{"formula": "strontium orthosilicate", "sg": "Fddd, #70", "xc": "MS0", "calculated band gap [eV]": 4.66}
{"formula": "strontium aluminum tantalate", "sg": "R-3, #148", "xc": "HSE06", "calculated band gap [eV]": 5.27}
{"formula": "In4Al2PAs5", "sg": "P3m1", "xc": "r²SCAN", "calculated band gap [eV]": 0.76}
{"formula": "ordered MgS₀.₅Te₀.₅", "sg": "P3m1, #156", "case": "+0.75% (0001) biaxial strain", "xc": "CAM-B3LYP", "calculated band gap [eV]": 5.09}